First-principles data

When the reaction O-[C5H15N2Si]* + Ru(EtCp)2 → O-Ru(EtCp)* + [C5H15N2Si]EtCp (Ru(EtCp)2 = bis(ethylcyclopentadienyl)ruthenium) at a full inhibitor layer of tris(dimethylamino)(methyl)silane (bound by SiMe(NMe2)3 + H* → SiC5H15N2* + C2H7N; 0.7 per nm²) on methylated amorphous SiO2 as a model for SiOCH, with 2.8 Si–CH3 nm⁻² and 1.4 OH nm⁻² (A = 1.45 nm², P = 10 Pa) is calculated with transition-state theory on HSE06-D3(BJ)//r2SCAN+rVV10 (remark: not checked against measurements; from a constrained structure, not a true saddle; one patch of a glass that a learned potential made; the slab may have a lower form; with estimated vibrations), the log10 of the rate constant from the adsorbed state in s⁻¹ at 250 °C is -29.4.